First-principles data

When Ti diffusion along the Σ11 (332)[1-10] symmetric tilt grain boundary in bcc Mo is calculated with r2SCAN (remark: this method missed its lab check), the migration barrier of the pair of substitutional Ti and a vacancy on Mo sites (along [1-10]) is 1.89 eV, the migration barrier of the pair of substitutional Ti and a vacancy on Mo sites (along [11-3]) is 1.53 eV, the migration barrier of the Ti interstitial or interstitialcy (along [1-10]) is 1.05 eV and the migration barrier of the Ti interstitial or interstitialcy (along [11-3]) is 0.65 eV.